Computed values

Task: estimate the r²SCAN result for the (101) surface plane of CaCu4Zn4 (space group I4/m, #87) (7.6 Å film).
Answer: E_vac − EF 4.0 eV

Q: What does GGA-PBEsol give for the (001) surface plane of FePd3Au (space group C2/c, #15) (6.7 Å film)?
A: The E_vac − EF is 5.2 eV.

Q: What does r²SCAN give for the (100) surface plane of CaIr2SiGe (space group I4mm, #107) (6.2 Å film)?
A: The E_vac − EF is 4.4 eV.

Task: estimate the HISS result for the (110) surface plane of Pt3Sn4 (space group C2/m, #12) (8.0 Å film).
Answer: E_vac − EF 4.8 eV